crystal	space group	case	functional	remark	substitutional energy [eV]
K2TaSnO6	Fm-3m	substitutional Sb on the Sn site (Sb_Sn), 1 in 4	r2SCAN+D3(BJ)+SOC	doubtful: it includes the strain energy of another functional's geometry	-1.21
LaTaO4	Cmc21	C substituting for O (site 3 of 4), 1 in 16	HSE06 hybrid DFT	doubtful: it includes the strain energy of another functional's geometry	8.89
GST427 (Ge4Sb2Te7)	R-3m	substitutional Bi on the Te site (Bi_Te) (site 4 of 4), 1 in 28	PET-OMAD-S (machine-learned potential)	doubtful: it includes the strain energy of another functional's geometry	0.86
zinc-blende InAs	F-43m	Sr substituting for In, 1 in 16	HSE06 hybrid DFT	doubtful: it includes the strain energy of another functional's geometry	0.51